First-principles data

HSE06 hybrid DFT run on Au2ReTi3 (No. 123) finished: S-wave velocity of the polycrystalline material = 2.410 km s⁻¹, Debye characteristic temperature from elastic data = 315.6 K
PET-MAD-S 1.6 (machine-learned potential) run on ordered Rb1.5K0.5N2F (No. 8) finished: S-wave velocity of the polycrystalline material = 1.889 km s⁻¹, Debye characteristic temperature from elastic data = 228.7 K
r2SCAN meta-GGA run on CrNZr2 (No. 164) finished: S-wave velocity of the polycrystalline material = 3.586 km s⁻¹, Debye characteristic temperature from elastic data = 465.4 K
PET-OMAD-S (machine-learned potential) run on Au6Sb3Se2Te (No. 8) finished: S-wave velocity of the polycrystalline material = 1.319 km s⁻¹, Debye characteristic temperature from elastic data = 158.3 K